crystal, symmetry, case, method, remark, result
La2YCu3O6, C2/m, -, optB86b-vdW, doubtful, effective mass of electrons 0.77 m0
ordered MgS0.25Se0.75, I-42m, -, r2SCAN, -, ρ_calc 3.000 g/cc; ⟨d_NN⟩ 2.506 Å; lattice constant a 5.877 Å; cell parameter along the c axis 11.74 Å; average distance from the Mg site to its 4 nearest neighbors 2.544 Å
Ca2La2CuAgP4, Cm, -, r2SCAN, doubtful, effective mass of electrons 0.60 m0
K3Br2Cl, Cmcm, -, r2SCAN+D3(BJ), doubtful: it includes the strain energy of another functional's geometry, ΔE_f -2.2 eV atom⁻¹
TaPd, P4/nmm, -, HSE06, -, DOS within ~0.2 eV of E_F 0.359 states/eV per atom; average electron speed at the Fermi level 6.082 10⁵ m/s
Cd3Zn2STe4, Cm, -1.2% biaxial strain in the (010) plane, PBEsol, -, lowest zone-centre optic mode frequency (negative when imaginary) 30.71 cm-1
KSmSe2, R-3m, at 0.5 GPa, PBEsol, -, volumetric change -1.443 %
Na6OTe2, P-3m1, -, r2SCAN, doubtful, hole effective mass m_h* harmonically averaged over directions 1.063 m0